formula, symmetry, functional, total magnetic moment per atom [μB per atom]
hexagonal CrSr3S5, P63/mcm, r2SCAN, 0.00
monoclinic Mo4Sr7O19, C2/m, HSE06, 0.00
orthorhombic PbRb2O3, Cmc21, r2SCAN, 0.00
orthorhombic CuPbAsS3, Pmn21, r2SCAN, 0.00
olivine Mg2GeO4, -, r2SCAN+rVV10, 0.00
orthorhombic CuHf2Ge4, Cmcm, LDA, 0.00
YPt2Al, Fm-3m, r2SCAN, 0.00
tetragonal IrFeO4, I41md, r2SCANh, 0.00